{"compound": "F-covered amorphous Al2O3 (7.2 F atoms/nm²)", "system": "reaction Al* + 3 F* + 2 HCOOH(g) → Al vacancy + AlF(HCOO)2(g) + 2 HF(g) at a top Al atom (originally bonded to 2 O and 2 F), 1.11 nm² supercell", "method": "r2SCAN+rVV10", "remark": "this method missed its lab check on which materials etch; one patch of a glass that a learned potential made; the surface is metastable, as it has a lower form", "overall reaction energy per removed atom [eV]": 3.09}
{"compound": "bare MgO(100)", "system": "reaction Mg* + 2 CF3COOH(g) → Mg vacancy holding 2 H + Mg(CF3COO)2(g) at a top Mg atom (originally bonded to 5 O), 1.41 nm² cell", "method": "RPBE//r2SCAN+rVV10", "remark": "r2SCAN+rVV10 missed its lab check on which materials etch", "overall reaction energy per removed atom [eV]": 0.46}
{"compound": "InF3 (bulk)", "space_group": "R-3c", "system": "etch reaction InF3(s) + HI(g) → InF2I(g) + HF(g)", "method": "HSE06-D3(BJ)//r2SCAN+rVV10", "remark": "only r2SCAN+rVV10 has a lab check's verdict", "overall reaction energy per removed atom [eV]": 2.17}
{"compound": "(-111) face of β-ZrF4", "system": "reaction Zr* + 4 F* + 3 HCl(g) → Zr vacancy + ZrFCl3(g) + 3 HF(g) at a top Zr atom (originally bonded to 6 F), 1.80 nm² supercell", "method": "ωB97M-V//r2SCAN+rVV10", "remark": "r2SCAN+rVV10 missed its lab check on which materials etch", "overall reaction energy per removed atom [eV]": 3.40}
{"compound": "LaF3 (bulk)", "space_group": "P-3c1", "system": "etch reaction LaF3(s) + 3 CH3OH(g) → La(OCH3)3(g) + 3 HF(g)", "method": "RPBE//r2SCAN+rVV10", "remark": "only r2SCAN+rVV10 has a lab check's verdict", "overall reaction energy per removed atom [eV]": 4.43}
{"compound": "FeCl2 (bulk)", "space_group": "C2/m", "system": "etch reaction FeCl2(s) + Hacac(g) → FeCl(acac)(g) + HCl(g)", "method": "r2SCAN+rVV10", "overall reaction energy per removed atom [eV]": 1.77}
{"compound": "MgF2 (110) surface", "system": "reaction Mg* + 2 F* + HCOOH(g) → Mg vacancy + MgF(HCOO)(g) + HF(g) at a top Mg atom (originally bonded to 5 F), 1.58 nm² supercell", "method": "HSE06-D3(BJ)//r2SCAN+rVV10", "remark": "r2SCAN+rVV10 missed its lab check on which materials etch", "overall reaction energy per removed atom [eV]": 5.49}
{"compound": "β-ZrF4(100) with one added ZrF4 unit", "system": "reaction Zr* + 4 F* + 3 SiCl4(g) → ZrFCl3(g) + 3 SiFCl3(g) at the added Zr atom (originally bonded to 6 F), 1.54 nm² cell", "method": "ωB97M-V//r2SCAN+rVV10", "remark": "r2SCAN+rVV10 missed its lab check on which materials etch", "overall reaction energy per removed atom [eV]": 1.14}
{"compound": "clean (10-10) facet of wurtzite-structure ZnO", "system": "reaction Zn* + 2 HCl(g) + en(g) → Zn vacancy holding 2 H + ZnCl2(en)(g) (en = ethylenediamine) at a top Zn atom (originally bonded to 3 O), 1.34 nm² supercell", "method": "ωB97M-V//r2SCAN+rVV10", "remark": "not checked against measurements", "overall reaction energy per removed atom [eV]": -2.95}
{"compound": "α-AlF3(01-12) with an added AlF3 monomer", "system": "reaction Al* + 3 F* + 3 C2H6(g) → Al(C2H5)3(g) + 3 HF(g) at the added Al atom (originally bonded to 5 F), 1.92 nm² supercell", "method": "RPBE//r2SCAN+rVV10", "remark": "r2SCAN+rVV10 missed its lab check on which materials etch", "overall reaction energy per removed atom [eV]": 7.81}
{"compound": "fluorinated bixbyite Y2O3(111) with 3.1 F/nm²", "system": "reaction Y* + 3 F* + 2 CH4(g) → Y vacancy + YF(CH3)2(g) + 2 HF(g) at a top Y atom (originally bonded to 3 O and 3 F), 1.94 nm² supercell", "method": "RPBE//r2SCAN+rVV10", "remark": "r2SCAN+rVV10 missed its lab check on which materials etch", "overall reaction energy per removed atom [eV]": 11.43}
{"compound": "NiCl2 (bulk)", "space_group": "R-3m", "system": "etch reaction NiCl2(s) + 2 CH3OH(g) → Ni(OCH3)2(g) + 2 HCl(g)", "method": "ωB97M-V//r2SCAN+rVV10", "remark": "only r2SCAN+rVV10 has a lab check's verdict", "overall reaction energy per removed atom [eV]": 4.20}